With r2SCAN+rVV10//rev-vdW-DF2, we obtain for the reaction CH3* + O* → CH2* + OH* on the Ru(10-15) surface (remark: not checked against measurements) a ΔE_rxn (species adsorbed separately) of 0.24 eV.